Calculated properties

Compound; System; Method; Remark; Result
reaction Mo(PhEt)* + O* → Mo(cyclo[C(CHCH3)CHCHCHCHCH])* + OH* on Mo(321); PhEt: ethylbenzene; harmonic transition-state theory on rev-vdW-DF2; "this method missed its lab check on barriers; an adsorbate's ring lies on the surface, and has nearly left its metal"; "log10 of the forward rate constant in s⁻¹ (200 °C, per site at unit coverages) -4.0; log10 of the forward rate constant in s⁻¹ (300 °C, per site at unit coverages) -1.0; log10 of the forward rate constant in s⁻¹ (400 °C, per site at unit coverages) 1.1"
splitting of Hf(HBr)(NH)Br* into Hf(NH)Br* + HBr* on the mixed hafnium/nitrogen-terminated HfN(100) surface; -; harmonic transition-state theory on RPBE//rev-vdW-DF2; "freeing the products takes more than this barrier; a reactant or product has no intact minimum; further bonds break past the saddle"; "log10 of the forward rate constant in s⁻¹ (200 °C) 11.7; log10 of the forward rate constant in s⁻¹ (300 °C) 11.8; log10 of the forward rate constant in s⁻¹ (400 °C) 11.9"
the reaction Ru(PhEt)(chd)* → Ru(chd)* + PhEt* on Ru(0001) precovered with 3.8 NH per nm²; 1.59 nm² cell, PhEt: ethylbenzene, chd: 1,3-cyclohexadiene; harmonic transition-state theory on rev-vdW-DF2; "this method missed its lab check on clean surfaces' barriers; may be too fast, as any rise to the separated fragments isn't counted"; "log10 of the forward rate constant in s⁻¹ (200 °C) 1.3; log10 of the forward rate constant in s⁻¹ (300 °C) 3.3; log10 of the forward rate constant in s⁻¹ (400 °C) 4.7"
H loss from SiH₃CH₃* to give SiH₂CH₃* and H* on the Si-terminated (112) facet of tetragonal-phase WSi₂ already carrying 12.9 O adatoms per nm²; supercell area of 1.24 nm²; harmonic transition-state theory on rev-vdW-DF2; "this method missed its lab check on clean surfaces' barriers; the surface itself rearranges; may include a further rebuilding of the surface"; "log10 of the forward rate constant in s⁻¹ (200 °C) -0.3; log10 of the forward rate constant in s⁻¹ (300 °C) 1.9; log10 of the forward rate constant in s⁻¹ (400 °C) 3.4; log10 of the backward rate constant in s⁻¹ (300 °C, per site at unit coverages) 1.2; log10 of the reaction probability per collision from the gas (300 °C, if the layer doesn't block it) -9.2"
the reaction Ru(chd)(CO)3* → Ru(chd)(CO)2* + CO* on Al/Ru-terminated RuAl(110); chd: 1,3-cyclohexadiene; harmonic transition-state theory on RPBE//rev-vdW-DF2; the barrier may be too low, as DFT didn't follow the whole path; "log10 of the forward rate constant in s⁻¹ (200 °C) 11.5; log10 of the forward rate constant in s⁻¹ (300 °C) 11.7; log10 of the forward rate constant in s⁻¹ (400 °C) 11.9; log10 of the backward rate constant in s⁻¹ (300 °C, per site at unit coverages) 0.5; log10 of the reaction probability per collision from the gas (300 °C) 0.0"
reaction Rh(EtCp)(cod)* → Rh(cyclo[C(CHCH3)CHCHCHCH])(cod)* + H* on Rh(111) precovered with 10.2 H per nm²; 1.57 nm² cell, cod: 1,5-cyclooctadiene; harmonic transition-state theory on rev-vdW-DF2; "this method missed its lab check on clean surfaces' barriers; may be too fast, as any rise to the separated fragments isn't counted"; "log10 of the forward rate constant in s⁻¹ (200 °C) 9.9; log10 of the forward rate constant in s⁻¹ (300 °C) 10.4; log10 of the forward rate constant in s⁻¹ (400 °C) 10.7"
reaction Ti(N(CH3)2)3(Cp)* → Ti(N(CH3)2)3* + (Cp)* on Si-terminated C54-TiSi2(111) precovered with 8.8 Cl per nm²; supercell area of 1.82 nm²; harmonic transition-state theory on optB88-vdW//rev-vdW-DF2; "the same calculation in rev-vdW-DF2 missed its lab check on clean surfaces' barriers; the surface itself rearranges; the layer rearranges into a lower form than its reference; an adsorbed state may be short-lived; counts from the reactant's rearranged layer; may include a further rebuilding of the surface; a lower path may have been missed; may be too fast, as any rise to the separated fragments isn't counted"; "log10 of the forward rate constant in s⁻¹ (200 °C) -3.3; log10 of the forward rate constant in s⁻¹ (300 °C) -0.3; log10 of the forward rate constant in s⁻¹ (400 °C) 1.7"
decomposition of adsorbed Mo(PF₃)₅ to adsorbed Mo(PF₃)₄ and PF₃ over the Mo/N-terminated (001) surface of β-Mo₂N; -; harmonic transition-state theory on r2SCAN+rVV10//rev-vdW-DF2; "the same calculation in rev-vdW-DF2 missed its lab check on barriers; the path may rise further; a lower path, on which other bonds change too, may exist; only an estimate, as no saddle converged"; "log10 of the forward rate constant in s⁻¹ (200 °C) 6.7; log10 of the forward rate constant in s⁻¹ (300 °C) 7.7; log10 of the forward rate constant in s⁻¹ (400 °C) 8.3; log10 of the backward rate constant in s⁻¹ (300 °C, per site at unit coverages) -5.4"
reaction Ir(EtCp)(chd)* → Ir(cyclo[CH2CHCHCHCHCH])(EtCp)* + H* on Ir(111) precovered with 1.2 (EtCp) per nm²; 1.61 nm² cell, chd: 1,3-cyclohexadiene; harmonic transition-state theory on RPBE//rev-vdW-DF2; "may be too fast, as any rise to the separated fragments isn't counted; the reactant is unbound in this method, so this means little"; "log10 of the forward rate constant in s⁻¹ (200 °C) 11.6; log10 of the forward rate constant in s⁻¹ (300 °C) 12.0; log10 of the forward rate constant in s⁻¹ (400 °C) 12.2"
reaction Me-amd* → CH3CNCH3* + CH3N* on Al/Cu-terminated η2-CuAl(001) (axes b < c < a); Me-amd: N,N'-dimethylacetamidinate; harmonic transition-state theory on optB88-vdW//rev-vdW-DF2; "the same calculation in rev-vdW-DF2 missed its lab check on barriers; a much lower path may exist"; "log10 of the forward rate constant in s⁻¹ (200 °C) 0.7; log10 of the forward rate constant in s⁻¹ (300 °C) 2.8; log10 of the forward rate constant in s⁻¹ (400 °C) 4.3; log10 of the backward rate constant in s⁻¹ (300 °C, per site at unit coverages) 3.7"
the reaction Ni(tmeda)(C2H5)Cl* → Ni(tmeda)(C2H4)Cl* + H* on Al-terminated Ni2Al3(10-11); tmeda: tetramethylethylenediamine; harmonic transition-state theory on RPBE//rev-vdW-DF2; "a bond is so stretched that an adsorbate may be little more than its pieces; a pose with a barely broken bond is lower; further bonds break past the saddle"; "log10 of the forward rate constant in s⁻¹ (200 °C) -2.5; log10 of the forward rate constant in s⁻¹ (300 °C) 0.2; log10 of the forward rate constant in s⁻¹ (400 °C) 2.1"
SiF₂N(CH₃)₂* dissociation to SiFN(CH₃)₂* and F* on Mo/Si-terminated t-MoSi₂(110); -; harmonic transition-state theory on r2SCAN+rVV10//rev-vdW-DF2; the same calculation in rev-vdW-DF2 missed its lab check on barriers; "log10 of the forward rate constant in s⁻¹ (200 °C) 1.0; log10 of the forward rate constant in s⁻¹ (300 °C) 3.3; log10 of the forward rate constant in s⁻¹ (400 °C) 4.9; log10 of the backward rate constant in s⁻¹ (300 °C, per site at unit coverages) 9.0"
CCHN(ads) → CHC(ads) + N(ads) on CoSi₂(110) with mixed Co/Si termination; -; harmonic transition-state theory on RPBE//rev-vdW-DF2; -; "log10 of the forward rate constant in s⁻¹ (200 °C) 1.2; log10 of the forward rate constant in s⁻¹ (300 °C) 3.3; log10 of the forward rate constant in s⁻¹ (400 °C) 4.8; log10 of the backward rate constant in s⁻¹ (300 °C, per site at unit coverages) 8.1"
the reaction AlI2* → AlI* + I* on Al-terminated NiAl(100); -; harmonic transition-state theory on RPBE//rev-vdW-DF2; an adsorbate has partly split; "log10 of the forward rate constant in s⁻¹ (200 °C) 12.9; log10 of the forward rate constant in s⁻¹ (300 °C) 12.7; log10 of the forward rate constant in s⁻¹ (400 °C) 12.6"
reaction Al(iPr-amd)I2* → Al(iPr-amd)I* + I* on Al/Cu-terminated θ-CuAl2(101); iPr-amd: N,N'-diisopropylacetamidinate; harmonic transition-state theory on RPBE//rev-vdW-DF2; the reactant is unbound in this method, so this means little; "log10 of the forward rate constant in s⁻¹ (200 °C) 13.0; log10 of the forward rate constant in s⁻¹ (300 °C) 13.1; log10 of the forward rate constant in s⁻¹ (400 °C) 13.1"
the reaction C2* → 2 C* on Al/Co-terminated CoAl(110) precovered with 14.3 Al per nm²; 0.91 nm² cell; harmonic transition-state theory on optB88-vdW//rev-vdW-DF2; "the same calculation in rev-vdW-DF2 missed its lab check on clean surfaces' barriers; an adsorbed state may be short-lived; the barrier may be too high, as the path starts above the reactants' lowest state; the surface itself rearranges"; "log10 of the forward rate constant in s⁻¹ (200 °C) 3.9; log10 of the forward rate constant in s⁻¹ (300 °C) 5.4; log10 of the forward rate constant in s⁻¹ (400 °C) 6.6"